The etch step (*Ge)Ge(OH)3 + H2O(g) → *GeH + Ge(OH)4(g) (H2O breaking the last Ge-Ge back bond) on hydrogen-terminated germanium (111) with one Ge-H bond per top-layer atom (A_cell = 1.25 nm²) was studied in rev-vdW-DF2//r2SCAN+rVV10 (remark: not checked against measurements), where its adsorption energy of the pre-reaction complex (negative if exothermic) equals -0.49 eV, its overall reaction energy (isolated reactants to isolated products) equals 0.48 eV, its reaction energy ΔEr (free reactants to adsorbed products, desorption excluded) equals 0.23 eV and its desorption energy of the gas-phase product equals 0.25 eV.
The reaction O-SiH(NMe2)2* + Me2NNH2 → O-SiH(NMe2)(NHNMe2)* + HNMe2 (co-reactant's ligand exchange; following O-H* + SiH(NMe2)3 → O-SiH(NMe2)2* + HNMe2; the grafted Si is bonded to one O of the surface) on α-cristobalite SiO₂(101) slab with 4.9 single Si–OH groups per square nanometer of surface (A_cell = 1.63 nm²) was studied in rev-vdW-DF2//r2SCAN+rVV10 (remark: not checked against measurements), where its energy of adsorption of the unreacted species (exothermic taken as negative) equals -1.04 eV, its overall reaction energy ΔE (isolated reactants → isolated products) equals 0.02 eV, its E(separated products) − E(separated reactants) at the best site found equals -0.17 eV, its energy of reaction with all products still adsorbed, relative to the isolated reactants equals -0.67 eV and its desorption energy of the gas-phase product equals 0.70 eV.